First-principles data

compound & symmetry & case & theory & remark & result \\
\hline
rutile tin dioxide & P4_2/mnm, #136 & N_{O}–N_{O}, charge +2, spin 1, about C1 symmetry, nucleus: Sn with 5 O at 2.01 to 2.06 Å and 1 N at 2.34 Å, 2.34 Å from the atom with the most spin & DD-PBE0 on HSE06 geometries & - & net unpaired spin inside the atomic Voronoi polyhedron 0.033 electrons \\
otherwise clean Ge(001)-2×1 & - & reaction SnH2* → SnH* + H* (decomposition of an adsorbed fragment; the group's H moves to a surface Ge atom that is bonded to its site) bridging neighbouring atoms of two dimers in one row (Ge and Ge), 2.56 nm² cell & r2SCAN+rVV10 & this method missed its lab check on barriers; a state with two lone dangling bonds may have a lower, spin-polarized form; the surface rearranged as it relaxed & forward reaction barrier, Ea,fwd 0.60 eV; reverse barrier 1.44 eV \\
a-InZnO (In:Zn = 1:2) & - & O atom (neighbours Zn at 1.97 Å (which has 4 O), Zn at 1.99 Å (5 O), Zn at 2.11 Å (4 O), In at 2.15 Å (6 O)), defect-free, quenched sample 5, 1 eV broadening, energy scale calibrated to ZnO's measured peak & r2SCAN with half a core hole & such values missed their lab check; a learned potential made the glass & O K-edge onset energy (σ = 0.25 Mb) 531.75 eV; O K-edge absorption centroid position in the 528–548 eV window 538.68 eV; location of the 1st of 2 maxima in the O K-edge absorption cross-section 534.6 eV; E_peak (O K-edge XAS, 2nd of 2 peaks) 538.3 eV \\
amorphous In-Ga-Zn oxide (In:Ga:Zn = 1:1:4) & - & Zn atom (bonded to 5 O; to 4 O without the defect; 2.53 Å from the defect) at interstitial H (charge +1; as a hydroxyl; nearest metals Zn at 2.4 Å, Zn at 2.4 Å, Zn at 2.5 Å, Zn at 2.7 Å and In at 2.7 Å) & r2SCAN & not checked against measurements; a learned potential made the glass; without the cell's charged background, about 0.2 eV higher per unit of positive charge; with the core hole its sign may differ & Zn 1s BE shift (initial state only) vs. mean Zn BE of the defect-free film 0.01 eV; initial-state zinc 1s core-electron binding energy minus that of the same atom without the defect 0.00 eV \\
zinc-blende GaP & F-43m & S on P's site next to a vacancy of Ga, charge 0, spin 1, about C3v symmetry, nucleus: P with 4 Ga at 2.36 to 2.37 Å, 3.91 Å from the atom with the most spin, mean of 3 alike & PBEsol on HSE06 geometries & - & net unpaired spin inside the atomic Voronoi polyhedron 0.034 electrons \\
adsorbate-free Pt(111) surface & - & ordered monolayer of the thiol C11H25NS (R-SH → RS* + ½ H2, R = 11-aminoundecyl), 3.75 molecules per nm², 1 per cell & rev-vdW-DF2 & this kind of calculation missed its lab check & film thickness from the topmost atom of the uncoated substrate to the topmost atom of the monolayer, ignoring hydrogen 12.1 Å \\
a-GaZnO (Ga:Zn = 1:1) & - & Zn atom (bonded to 4 O and 1 H; to 4 O without the defect; 1.79 Å from the defect) at interstitial H (charge -1; as H on metal; nearest metals Zn at 1.7 Å, Zn at 1.8 Å, Zn at 2.3 Å, Zn at 2.4 Å and Zn at 2.7 Å) & HSE06 on r2SCAN geometries & such values missed their lab check; a learned potential made the glass; usually not the lowest form at this charge; includes a lasting rearrangement of the glass & zinc-67 quadrupolar coupling C_Q 15.7 MHz \\
aqueous-solution reaction H2O2 + Si(OH)3(SiH(SiH3)2) ⇌ H2O + Si(OH)3(OSiH(SiH3)2), read left to right & - & undissociated molecules at 1 mol/L in pure water, no explicit solvent & PBE0-D3(BJ)/SMD//B3LYP-D4 & checked against only a few measurements & change in Gibbs energy on reaction at 25 °C -494.8 kJ/mol \\
Zn_Hf point defect close to the interface of amorphous HfO2 on amorphous In3GaZn2O8 & - & 0.9 Å into the amorphous HfO2 from interface 2, at a site bonded to 8 O & HISS & one site in one model; shallow levels aren't counted; includes a wider rearrangement of the stack & equilibrium trap charge state with EF at Ev of a-In3GaZn2O8 2 e; equilibrium charge state at EF = EC in a-In3GaZn2O8 -2 e \\
near-interface trivalent silicon (two N back bonds, one O back bond), Si2N2O on Si(001) & - & 3.4 Å into the amorphous Si2N2O from interface 2, total charge 0, reaction: Si• + HF → Si-F + H & HISS & one path at one site in one model; the released atom ends up bonded, not free; an end point may not be fully relaxed; not checked against measurements & final-state energy on the reaction path, measured from the unreacted neutral dangling bond and isolated HF -0.92 eV \\
monoclinic gallium oxide & - & H_{i}–Be_{Ga}, charge 0, on the Ga site with 4 O at 1.84 to 1.87 Å, atom: Be with 4 O at 1.60 to 1.94 Å, part of the defect & HSE06 ΔSCF on r2SCAN geometries & such values missed their lab check, which had only other elements & Be 1s core-level shift with respect to Be_Ga in the -1 charge state 0.63 eV \\
non-crystalline In–Ga–Zn oxide with [In]:[Ga]:[Zn] = 2:3:1 & - & O atom (bonded to 3 In and 1 Zn; 3.58 Å from the defect) at an O vacancy holding one H (charge -1; as H on metal; the missing O was bonded to 1 In, 1 Ga and 1 Zn; nearest metals In at 1.8 Å, Zn at 2.1 Å, Ga at 2.3 Å, In at 3.2 Å and In at 3.3 Å) & HSE06 on r2SCAN geometries & such values missed their lab check; a learned potential made the glass; it may ionize in a larger cell; metals trap two of the electrons, and in HSE06 such forms are almost never as stable as charge +1; includes a lasting rearrangement of the glass & ¹⁷O quadrupole coupling constant (C_Q) -2.24 MHz \\
H2 on Ru/Si-terminated CsCl-type RuSi(110) precovered with 14.4 H atoms per square nanometre & - & 0.97 nm² cell & optB88-vdW//rev-vdW-DF2 & the same calculation in rev-vdW-DF2 missed its lab check on clean surfaces & E_ads (negative if bound) -0.08 eV \\
bare Rh(111) & - & reaction Ta(NMe2)5 → Ta(NMe2)4* + NMe2* (dissociative adsorption), 0.99 nm² cell & r2SCAN+rVV10 & r2SCAN+rVV10's magnetism here may be an artefact & zero-point energy correction to the adsorption energy before reaction -0.03 eV; change in the product's energy relative to the separated reactants on including ZPE -0.08 eV \\
C & Fd-3m & Si on C's site at the 90° Shockley partial, Burgers vector 1/6⟨112⟩, line along ⟨110⟩, glide plane (111), core structure: glide set, with the double-period reconstruction, one defect per 10.1 Å of line & r2SCAN & - & nearest-neighbor distance of Si in bulk, q = 0 1.72 Å; net charge on the silicon atom from Löwdin population analysis, for the bulk defect with total charge 0 1.27 e; relaxation volume in the bulk, charge state 0 9.0 Å³ \\
freestanding (110)-oriented film of rocksalt ZnO (Fm-3m, 10 cation layers thick) & - & 2×2 cell, with 5 H2O taken up on each face per 51 Å² cell & one-shot HSE06 on r2SCAN+rVV10 orbitals and geometries & not checked against measurements; some molecules are loosely bound and turn easily; sensitive to the arrangement of H; the k-mesh can miss a band edge & ionisation energy I (mean of top and bottom faces) 6.34 eV; electron affinity referenced to the mean vacuum level of the two surfaces 3.15 eV; theoretical VBM–CBM gap (counting any surface states) 3.20 eV \\
InAs(110) clean surface & - & reaction H2O → OH* + H* (dissociative adsorption), 1.57 nm² cell & transition-state theory on rev-vdW-DF2//r2SCAN+rVV10 & r2SCAN+rVV10 missed its lab check on barriers & log10 of the rate in s⁻¹ per unoccupied site for gas-phase reactant at 1 Torr crossing the barrier at 100 °C -6.3; log10 of the rate in s⁻¹ per unoccupied site for gas-phase reactant at 1 Torr crossing the barrier at 200 °C -4.5; log10 of the rate in s⁻¹ per unoccupied site for gas-phase reactant at 1 Torr crossing the barrier at 300 °C -3.2; log10 of the rate in s⁻¹ per unoccupied site for gas-phase reactant at 1 Torr crossing the barrier at 400 °C -2.3; log10[k(100 °C)/s⁻¹], starting from the adsorbed state -4.9; log10[k(200 °C)/s⁻¹], starting from the adsorbed state -1.1 \\
Nb & Im-3m & P on Nb's site at the 1/2⟨111⟩ screw dislocation, Burgers vector 1/2⟨111⟩, line along ⟨111⟩, one defect per 8.5 Å of line & PBEsol & - & nearest-neighbor distance of P at the dislocation core 2.62 Å; net charge of P at the dislocation core from Löwdin population analysis -0.20 e; separation between the most favourable binding site and the centre of the dislocation core 1.7 Å; excess Voronoi volume of its most stable site in the clean dislocation core 2.8 % \\
a Si dangling bond (backed by three Si) near the interface of HfSiO4 on Si(001) & - & 0.6 Å into the Si from interface 1, the upper (001) face of Si against HfSiO4, total charge -1, reaction: Si-H + H in a bond of the channel → bare Si + H2 & r2SCAN & one path at one site in one model; the bonds that change differ from those named; the same calculation in HSE06 missed its lab check & energy of the initial state relative to the neutral dangling bond alone, H2 in the gas and an electron at the conduction edge of Si 0.03 eV; energy of the transition state relative to the neutral dangling bond alone, H2 in the gas and an electron at the conduction edge of Si 0.86 eV; energy of the final state relative to the neutral dangling bond alone, H2 in the gas and an electron at the conduction edge of Si 0.01 eV \\
surface reaction CHCC(a) → CH(a) + C2(a) on (Sc,Si)-terminated ScSi(010) in the c < a < b axis convention & - & - & RPBE//rev-vdW-DF2 & not checked against measurements & surface reaction energy ΔE, each adsorbate in its own cell 0.32 eV \\
ordered Ga$_{0.875}$Al$_{0.125}$As & F-43m & bismuth at the aluminum position, an ordered alloy, with the pure elements as reservoirs & rev-vdW-DF2 with HSE06 band edges & not checked against measurements & formation energy with the Fermi level at midgap 2.81 eV; most stable charge state with the Fermi level at midgap 1 e \\
gallium nitride & - & V_{Ga}–Be_{Ga}, net spin 1 μB at charge +1 and 0 μB at charge 0, in a metastable form at charge 0 & DD-r2SCAN & the same atoms are lower as another defect; such values missed their lab check & vertical emission energy for radiative electron capture at charge state +1 0.96 eV; vertical defect-to-conduction-band transition energy, initial charge 0 2.39 eV; vertical optical emission energy, defect to valence band, charge 0 before capture 1.31 eV; optical ionization energy (vertical) for hole detrapping from charge +1 2.73 eV \\
oxidative attack of ClO⁻ on the Si–Si bond of the SiH(OH)2–SiH3 cluster model of Si in water & - & 3 further explicit waters, etchant at 1 mol/L, an alternative to the lowest path found, one-step oxidation & PBE0-D3(BJ)/SMD//B3LYP-D4 & this method missed its lab check; rough, as a constrained structure stands in for a saddle; only the oxidant's O transfer was searched, and its Cl transfer may be much faster & ΔG‡ at 25 °C (maximum rise in G from the reactants or any prior minimum) 41.8 kJ/mol \\
gas-phase formation of BCl2CH3 and CH4 from BCl(CH3)2 and HCl by protonolysis & - & - & r2SCAN-D4//ωB97X-D3(BJ) & - & heat of reaction ΔH at 298 K -81.6 kJ/mol \\